DFT results

Mg2VN3 (space group C2/c) was studied in r2SCAN, where its D_calc equals 3.52 g/cm³.
C12H8Br2FeN4 (space group Pnnm) was studied in r2SCAN+rVV10, where its D_calc equals 2.06 g/cm³.
Within r2SCAN+U, monoclinic Sr₂CrMoO₆ (space group C2/m) is found to have a D_calc of 5.77 g/cm³.
Within r2SCAN, orthorhombic CaRuZn₃ (space group Cmcm) (remark: elastically unstable) is found to have a D_calc of 6.34 g/cm³.
Within r2SCAN, rhombohedral Ra₂BiNbO₆ (space group R3̄) is found to have a D_calc of 8.65 g/cm³.
When KSb4F13 (I-4) is measured, the density is 4.32 g/cm³ (measured density). Within r2SCAN+rVV10, KSb4F13 (space group I4/m) is found to have a D_calc of 4.70 g/cm³.
As measured, ZrW2O8 (cubic, P213) has a density of 5210 kg/m³. Within r2SCAN+rVV10, trigonal ZrW₂O₈ (space group P3̄m1) (remark: elastically unstable) is found to have a D_calc of 5.86 g/cm³.
Within r2SCAN, URh2B2C (space group I4/mmm) is found to have a D_calc of 10.7 g/cm³.
Within r2SCAN+rVV10, tetragonal ordered HgTe₀.₅Se₀.₅ (space group P4̄m2) is found to have a D_calc of 7.93 g/cm³.
Ag5In2Sn (space group I4/mmm) was studied in r2SCAN (remark: elastically unstable), where its D_calc equals 9.31 g/cm³.
Experiment gives CdS (P63mc) a density of 4.82 g/cm³ (300 K). tetragonal CdS (space group I4/m) was studied in r2SCAN+rVV10 (remark: elastically unstable), where its D_calc equals 4.02 g/cm³.
monoclinic Mg₂Mn₃ScS₈ (space group C2/m) was studied in r2SCAN, where its D_calc equals 3.06 g/cm³.
tetragonal La₂NiRhBi₄ (space group P4̄m2) was studied in r2SCAN+rVV10, where its D_calc equals 10.1 g/cm³.
Within r2SCAN, orthorhombic BaHf₂F₁₁ (space group Ibam) is found to have a D_calc of 4.71 g/cm³.
Experimentally, SrCO3 (Pnma) has a density of 3.7 g/cm³ (288 to 298 K). post-aragonite SrCO3 (space group Pmmn) was studied in r2SCAN (remark: elastically unstable), where its D_calc equals 4.22 g/cm³.
Within r2SCAN+rVV10, tetragonal YBiS (space group P4/nmm) (remark: elastically unstable) is found to have a D_calc of 6.36 g/cm³.